First-principles data

Within v2-sregTM, Nb3CrC2N2 in P3m1 (spins alternating (0001) planes) is found to have a D(E) averaged from about 0.4 eV below to about 0.4 eV above EF of 0.422 states/eV per atom and a maximum spin magnetic moment on a single atom of 1.813 Bohr magnetons.